Simulation summary

Calculations on Pt4 S1 Se4 Te3 [Cm] (biaxial ε_∥ = +1.2%, (001) plane) with vdW-DF-cx yield a N(E) within ~0.4 eV of E_F of 0.295 states/eV per atom.